r2SCAN+rVV10 predicts that the (001) surface of CaIn2S4 (Pnma) has a surface formation energy of 0.74 J/m^2.